DFT results

NbS₂, two-dimensional structure, +1.5% biaxial strain in its plane
functional: MACE-MPA-0 (machine-learned potential)
E_strain: 4.233 meV/atom
average in-plane stress σ2D (+ tensile, − compressive): 1.354 N/m

W4MoN5 (P-6m2), -1% biaxial strain in the (0001) plane
functional: SevenNet-0 (machine-learned potential)
E_strain: 5.134 meV/atom
average in-plane normal stress (+ tensile, − compressive): -8.156 GPa

Sr2HfZrO6 (P21/c), +2.4% biaxial strain in the (001) plane
functional: r2SCAN meta-GGA
E_strain: 14.41 meV/atom
average in-plane normal stress (+ tensile, − compressive): 6.943 GPa

ZrTi₉Ge₆ (Amm2, no. 38), -0.8% biaxial strain in the (010) plane
functional: PET-OMat-S (machine-learned potential)
E_strain: 1.522 meV/atom
average in-plane normal stress (+ tensile, − compressive): -1.887 GPa

B2 YZn, +1% biaxial strain in the (111) plane
functional: PET-MAD-S 1.6 (machine-learned potential)
E_strain: 1.911 meV/atom
average in-plane normal stress (+ tensile, − compressive): 1.300 GPa

TiN, -3% biaxial strain in the (001) plane
functional: PET-MAD-S 1.6 (machine-learned potential)
E_strain: 36.41 meV/atom
average in-plane normal stress (+ tensile, − compressive): -21.89 GPa

HfGeO₄ (Cmmm, no. 65), -1.5% biaxial strain in the (001) plane
functional: DFT (PBE)
E_strain: 5.667 meV/atom
average in-plane normal stress (+ tensile, − compressive): -5.447 GPa

cubic perovskite CsMgF₃, -1.5% uniaxial strain along [111]
functional: MACE-MPA-0 (machine-learned potential)
E_strain: 1.200 meV/atom
tension-positive uniaxial stress: -1.690 GPa

LaNiHgSi (Cmmm, no. 65), +2% biaxial strain in the (001) plane, other dimensions held
functional: PET-OMat-S (machine-learned potential)
E_strain: 9.781 meV/atom
average in-plane normal stress (+ tensile, − compressive): 3.549 GPa

In₃GaN₃As (Pm, no. 6), -2.4% uniaxial strain along [100]
functional: PET-MAD-S 1.6 (machine-learned potential)
E_strain: 5.242 meV/atom
tension-positive uniaxial stress: -4.102 GPa

HfZrS₄ (P3̄m1, no. 164), -1.5% uniaxial strain along [1-100]
functional: MACE-MPA-0+D3(BJ) (machine-learned potential)
E_strain: 2.249 meV/atom
tension-positive uniaxial stress: -2.195 GPa

Zr3Te2S (R32), +1.6% biaxial strain in the (0001) plane
functional: PET-OMat-S (machine-learned potential)
E_strain: 5.262 meV/atom
average in-plane normal stress (+ tensile, − compressive): 2.286 GPa

hcp Ir (P6₃/mmc, no. 194), +1% biaxial strain in the (0001) plane
functional: PET-MAD-S 1.6 (machine-learned potential)
E_strain: 4.537 meV/atom
average in-plane normal stress (+ tensile, − compressive): 4.911 GPa

Si₇C (P3m1, no. 156), -1.6% uniaxial strain along [11-20]
functional: rev-vdW-DF2
remark: doubtful: it includes the strain energy of another functional's geometry
E_strain: 2.034 meV/atom

HfMo₃N₄ (C2/m, no. 12), +2.4% uniaxial strain along [100]
functional: MACE-MPA-0 (machine-learned potential)
E_strain: 7.634 meV/atom
tension-positive uniaxial stress: 9.347 GPa

SiO2 (C2/c), -1.5% uniaxial strain along [010]
functional: DFT (PBEsol)
E_strain: 0.643 meV/atom
tension-positive uniaxial stress: -0.398 GPa

Sn₂GeSiO₈ (P2/m, no. 10), +2.25% biaxial strain in the (001) plane
functional: PET-MAD-S 1.6 (machine-learned potential)
E_strain: 11.57 meV/atom
average in-plane normal stress (+ tensile, − compressive): 7.907 GPa

Al₃PAsSb (P3m1, no. 156), +2% uniaxial strain along [11-20]
functional: DFT (PBE)
E_strain: 2.845 meV/atom
tension-positive uniaxial stress: 1.850 GPa

Mn₃GaN (Pm3̄m, no. 221), -0.8% biaxial strain in the (001) plane
functional: PET-OMat-S (machine-learned potential)
E_strain: 1.370 meV/atom
average in-plane normal stress (+ tensile, − compressive): -2.685 GPa

4H-Ge, +1.12% shear strain between [1-100] and [0001]
functional: GFN1-xTB (tight binding)
E_strain: 0.259 meV/atom
σ_shear: 0.307 GPa

PbSnSeTe (P4/mmm, no. 123), -1.5% uniaxial strain along [100]
functional: AM05
E_strain: 1.170 meV/atom
tension-positive uniaxial stress: -0.808 GPa

Al₅GaN₆ (P31m, no. 157), -1.5% uniaxial strain along [0001]
functional: PET-OMat-S (machine-learned potential)
E_strain: 2.635 meV/atom
tension-positive uniaxial stress: -5.040 GPa

ε-InSe, +3% biaxial strain in the (0001) plane, other dimensions held
functional: PBE+D4
E_strain: 12.81 meV/atom
average in-plane normal stress (+ tensile, − compressive): 2.182 GPa

TaNbCo₃Ga (P6̄m2, no. 187), -2.4% uniaxial strain along [0001], other dimensions held
functional: PET-OMat-S (machine-learned potential)
E_strain: 8.289 meV/atom
tension-positive uniaxial stress: -8.643 GPa